First-principles data

The initial uptake of bis(acetylacetonato)dioxomolybdenum after the inhibitor acetylacetone (enol) (100 Pa; a layer with a one-molecule gap in each cell wherever it stays) on pristine Mo(110) compared with an amorphous Si₃N₄ surface carrying 4.3 NH₂ and 4.3 NH groups per nm² (precursor at 10 Pa) was studied in transition-state theory on optB88-vdW//r2SCAN+rVV10 (no better than guessing on published processes) (remark: r2SCAN+rVV10 missed its lab check on sticking probabilities; first steps on ideal surfaces, not a film's selectivity; one patch of a glass that a learned potential made; the limits are for a further step that takes 1 s or no time; the slab has a lower form; this approach missed its lab check on selectivity; uptake on Mo(110) may be too high; uptake on Si3N4 may be too low), where its lower estimate of log10 of the relative uptake rate, Mo(110) vs. Si₃N₄, at T = 150 °C equals 0.0 and its log10(uptake rate on Mo(110) / uptake rate on Si₃N₄) at 150 °C, upper limit equals 15.6.